First-principles data

Si3N4 on the polar faces of Al0.25Ga0.75N, Si atom (bonded to 4 N at 1.72 to 1.94 Å; 0.0 Å from the defect's centre; 0.6 Å into the amorphous Si3N4 from the interface at the N face (000-1) of Al0.25Ga0.75N) at a Si dangling bond (backed by three N) (charge +1; 0.6 Å into the amorphous Si3N4 from the interface at the N face (000-1) of Al0.25Ga0.75N) in a stack by HSE06 ΔSCF (remark: atoms' shifts narrowly missed their lab check; one small model of the interface; the frozen core made Si's shifts 12% too large in test molecules) -> Si 2p CLS vs. mean BE inside defect-free a-Si₃N₄ 0.89 eV
unsupported 6-cation-layer Hf₀.₅Zr₀.₅O₂ (101) slab cleaved from the tetragonal P42/nmc phase, indexed on a 3.6 × 3.6 × 5.2 Å cell, Hf and Zr in alternate planes, bare, doped with 2 N for O and 1 O vacancy per 45 Å² cell, dopants in the outermost cation layer by one-shot HSE06 on r2SCAN+rVV10 orbitals and geometries (remark: not checked against measurements; the doped film is only metastable) -> energy of solution of nitrogen from NH₃, releasing H₂O 2.350 eV per N
the reaction AlI* + H* → Al* + HI* on Al/Ir-terminated IrAl(110) by harmonic transition-state theory on RPBE//rev-vdW-DF2 (remark: probably too high; only an estimate, as no saddle converged) -> log10 of the forward rate constant in s⁻¹ at 200 °C, per site at unit coverages -11.8, log10 of the forward rate constant in s⁻¹ at 300 °C, per site at unit coverages -7.4, log10 of the forward rate constant in s⁻¹ at 400 °C, per site at unit coverages -4.2, log10 of the reverse rate constant in s⁻¹ at 300 °C, per site at unit coverages 13.1
Σ87 (11 -7 2)[11-2] symmetric tilt grain boundary in bcc Mo by r²SCAN -> largest interstitial site radius, taken to the nearest atomic centre rather than the atom's surface 2.20 angstrom